1. Si(111), with one H on each top Si atom, Cl atom (in ClF, which has no bond to the surface; bonded to F) of reacted ClF3 (split into ClF (with no bond to the surface) and 2 × F (on Si)), coverage 0.87 per nm²: r2SCAN ΔSCF on r2SCAN+rVV10 geometries (remark: not checked against measurements; other products may be lower; less sure, as electrons probably drifted into a level that the hole pulls down; a charge-transfer final state, so the main line may lie higher) Cl 2p3/2 CLS relative to Cl coordinated to 3 F in an isolated ClF3 molecule -8.55 eV, screening term in ΔEB(Cl 2p3/2) relative to Cl bound to 3 F in ClF3(g) -4.00 eV
2. bare, unpassivated (110) RuAl, Cl atom (bonded to Hf, and to Ru of the surface; one of 4 alike) of intact adsorbed HfCl4, at a coverage of 1.00/nm²: RPBE ΔSCF on r2SCAN+rVV10 geometries (remark: not checked against measurements; at best metastable, as a reacted form is lower) ΔEB(Cl 2p3/2) relative to Hf-bonded Cl in HfCl4 gas with the surface's pre-adsorption work function added -2.70 eV
3. Ru(0001) slab with an ordered (2×2) overlayer of O adatoms in threefold hcp positions (¼ monolayer), Cl atom (bonded to 3 Ru of the surface; one of 2 alike) of reacted Si2Cl6 (split into Cl4Si2 (on O and Ru) and 2 × Cl (on Ru)), at a coverage of 0.99/nm²: PBEsol ΔSCF on r2SCAN+rVV10 geometries (remark: not checked against measurements; other products may be lower) ΔEB(Cl 2p3/2) relative to Si-bonded Cl in Si2Cl6 gas with the surface's pre-adsorption work function added -2.43 eV
4. bare, unpassivated (0001) surface of the α polymorph of Al2O3, Cl atom (bonded to Al of the surface; Cl-surface Al 2.13 Å) of the adsorbed product of the step HfCl3* → HfCl2* + Cl* (earlier: HfCl4 dissociates at its bond to Cl), at a coverage of 0.73/nm²: r2SCAN ΔSCF on r2SCAN+rVV10 geometries (remark: not checked against measurements; the product may have lower forms) Cl 2p3/2 XPS chemical shift referenced to the Cl atom bonded to Hf in the free HfCl4 molecule -3.01 eV, Cl 2p3/2 initial-state shift vs. Hf-bound Cl in HfCl4(g) -2.55 eV, core-hole screening part of the Cl 2p3/2 CLS relative to Cl bonded to Hf in an isolated HfCl4 molecule -0.46 eV
5. amorphous InGaZnO4 with 6.9 OH per nm², Cl atom (in AlClHO; bonded to Al) of the adsorbed product of the step O-AlMeCl* + H2O → O-AlCl(OH)* + CH4 (earlier: AlMe2Cl monomer binds at O-H and loses Me as CH4), coverage 0.86 per nm²: HSE06 ΔSCF on r2SCAN+rVV10 geometries (remark: not checked against measurements; one small patch, and a learned potential made the glass; the surface is metastable, as it has a lower form; the product may have lower forms) core-level Cl 2p3/2 binding-energy shift (relative to Cl bonded to Al in gaseous AlMe2Cl) -1.13 eV
6. adsorbate-free Mo(110), Cl atom (bonded to Ta, and to Mo of the surface; one of 2 alike) of intact adsorbed TaCl5, at a coverage of 0.89/nm²: RPBE ΔSCF on r2SCAN+rVV10 geometries (remark: not checked against measurements; at best metastable, as a reacted form is lower) Cl 2p3/2 binding energy shift relative to Cl bonded to Ta in gas-phase TaCl5 (2.32 Å from its heavy neighbor), with the adsorbate-free surface's work function added -2.09 eV
7. clean (-111) face of HfO2 in the monoclinic phase, Cl atom (in Cl4Si2; bonded to Si; one of 2 alike) of reacted Si2Cl6 (split into Cl4Si2 (on Hf and O) and 2 × Cl (on Hf)), at a coverage of 0.76/nm²: r2SCAN ΔSCF on r2SCAN+rVV10 geometries (remark: not checked against measurements; other products may be lower) Cl 2p3/2 XPS chemical shift referenced to the Cl atom bonded to Si in the free Si2Cl6 molecule -0.90 eV, Cl 2p3/2 initial-state shift vs. Si-bound Cl in Si2Cl6(g) 0.00 eV, core-hole screening part of the Cl 2p3/2 CLS relative to Cl bonded to Si in an isolated Si2Cl6 molecule -0.90 eV
8. (111)-oriented TiN with O on every N site of the next growth layer and H attached to one of every three such O atoms, Cl atom (bonded to Zr; accepting an H bond from O; one of 4 alike) of intact adsorbed ZrCl4, at a coverage of 1.08/nm²: RPBE ΔSCF on r2SCAN+rVV10 geometries (remark: not checked against measurements; an idealized termination) ΔEB(Cl 2p3/2) relative to Zr-bonded Cl in ZrCl4 gas with the surface's pre-adsorption work function added -4.02 eV